DFT results

monoclinic ordered W₀.₅Mo₀.₅(1 0 0) surface (#12), 13.3-Å-thick slab by vdW-DF-cx => density of states within about 0.2 eV of the Fermi level 0.701 states/eV per atom
rhombohedral ordered SnS₀.₅Te₀.₅(11-20) surface (#166), 4.3-Å-thick slab by SCAN => electron affinity 3.62 eV
Mo2WS6 (Cm) by DFT-r2SCAN (remark: doubtful: it includes the strain energy of another functional's geometry) => energy of mixing from MoS2 and WS2 in the R3m structure -1.827 meV/atom
rhombohedral AgAl (#166), neutral Ag antisite on the Al site (AgAl), supercell size: 32 atoms, chemical potential limit: Al-rich by LDA+SOC (remark: doubtful: it includes the strain energy of another functional's geometry) => defect formation energy 0.03 eV